{"formula": "LaScGe2O7", "sg": "C2", "xc": "DFT-r2SCAN", "√⟨u²⟩ per Cartesian component for La at 0 K [angstrom]": 0.035, "√⟨u²⟩ per Cartesian component for Sc at 0 K [angstrom]": 0.041, "√⟨u²⟩ per Cartesian component for Ge at 0 K [angstrom]": 0.035, "√⟨u²⟩ per Cartesian component for O at 0 K [angstrom]": 0.059}
{"formula": "Cu2ZnSnTe2Se2", "sg": "C2", "xc": "r2SCAN+rVV10", "√⟨u²⟩ per Cartesian component for Cu at 0 K [angstrom]": 0.053, "√⟨u²⟩ per Cartesian component for Zn at 0 K [angstrom]": 0.050, "√⟨u²⟩ per Cartesian component for Sn at 0 K [angstrom]": 0.039, "√⟨u²⟩ per Cartesian component for Te at 0 K [angstrom]": 0.039, "√⟨u²⟩ per Cartesian component for Se at 0 K [angstrom]": 0.043}
{"formula": "NiGa2Se4", "sg": "P-3m1", "xc": "r2SCAN+rVV10", "√⟨u²⟩ per Cartesian component for Ni at 0 K [angstrom]": 0.046, "√⟨u²⟩ per Cartesian component for Ga at 0 K [angstrom]": 0.043, "√⟨u²⟩ per Cartesian component for Se at 0 K [angstrom]": 0.042}
{"formula": "KVO2(SO4)", "sg": "P212121", "xc": "DFT-r2SCAN", "√⟨u²⟩ per Cartesian component for K at 0 K [angstrom]": 0.067, "√⟨u²⟩ per Cartesian component for V at 0 K [angstrom]": 0.043, "√⟨u²⟩ per Cartesian component for S at 0 K [angstrom]": 0.047, "√⟨u²⟩ per Cartesian component for O at 0 K [angstrom]": 0.066}